Calculated properties

Lu<sub>2</sub>Re<sub>2</sub>Ta<sub>2</sub>W<sub>3</sub> in I4/mmm, #139 by r2SCAN+rVV10 -> volume 18 Å³ per atom
IrNiP<sub>6</sub> in C2/m, #12 by r²SCAN -> energy of formation -0.5 eV per atom
1T-titanium diselenide by r2SCAN+rVV10 -> energy of formation -1.3 eV per atom
BC<sub>7</sub>Na in Pm, #6 by r²SCAN -> shear modulus 78 GPa, Young's modulus 190 GPa
CsGa<sub>4</sub>Ge<sub>2</sub>Pd in P4/mmm, #123 by r2SCAN+rVV10 -> net moment 0.0 μB per atom
ordered Ga<sub>0.25</sub>Al<sub>0.75</sub>Sb<sub>0.5</sub>As<sub>0.5</sub> in P-4m2, #115, beryllium atom occupying an aluminum lattice site (Be<sub>Al</sub>) by a hydrogen-like model (on r2SCAN+rVV10's band mass) (remark: a hydrogen-like estimate) -> defect's acceptor level, above the valence-band top 0.04 eV, defect's deepest level, from the nearer band edge 0.04 eV
germanium monoselenide in Pca2<sub>1</sub>, #29 by r2SCAN+D4 -> density 5.11 g/cm³, energy above competing phases 35 meV/atom [expt.: GeSe (orthorhombic, Pnma): density 5.6 g/cm³ (298 K)]
Al<sub>10</sub>F<sub>2</sub>MgNa<sub>2</sub>O<sub>16</sub> in P3m1, #156 by r²SCAN -> share of the equilibrium shape on its main form of face 66 %, elongation of the equilibrium shape 1
Br<sub>2</sub>Cl<sub>2</sub>Hg<sub>2</sub>Zn in C2, #5 by r2SCAN+rVV10 -> bulk modulus 20 GPa
InGa2AlO6 in C2/m, (100) surface by r²SCAN -> surface energy 0.6 J/m²
ordered CuGa<sub>1.5</sub>Al<sub>1.5</sub>Te<sub>0.5</sub>S<sub>4.5</sub> in P1, #1 by r²SCAN -> density 3.65 g/cm³, energy above competing phases 41 meV/atom, cohesive energy 3.98 eV/atom
Ni<sub>3</sub>RhTe<sub>8</sub> in R-3, #148 by r²SCAN (remark: the magnetic order is undecided) -> largest atomic moment 0.81 μB, magnetisation 0.04 T, size of the spin polarisation at Fermi level 50 %, lead of parallel spins over the best other order -38 meV per magnetic atom